DFT results

With PBEsol on HSE06 geometries, we obtain for interstitial H (charge -1; 3.7 Å into the 4H-SiC from the interface; nearest its centre are H at 0.0 Å, Si at 1.7 Å and Si at 1.8 Å) in a stack of SiO2/4H-SiC(11-20) structure after nitridation (remark: atoms' shifts narrowly missed their lab check; one small model of the interface) a defect-induced Si 2p BE shift in the initial-state approximation (one atom, 1.7 Å from the defect center) of -0.53 eV, an initial-state contribution to the defect-induced Si 2p binding-energy shift ΔEB of an individual atom 1.8 Å from the defect center (algebraically lower of 2 distinct shifts at that distance) of -0.55 eV, a mean initial-state Si 2p core-level shift (CLS) in binding energy due to the defect for 2 atoms at 1.8 Å from its centre (higher in value of 2 inequivalent sets there) of -0.48 eV, a defect-induced C 1s BE shift without final-state effects (mean of 4 atoms 2.2 Å from the defect center, lower signed value of the 2 site types there) of -0.62 eV, an initial-state C 1s core-level shift (CLS) in binding energy due to the defect for a single atom at 2.2 Å from its centre (higher in value of 2 inequivalent sites there) of -0.58 eV and a defect-induced C 1s BE shift in the initial-state approximation (one atom, 2.3 Å from the defect center) of -0.55 eV.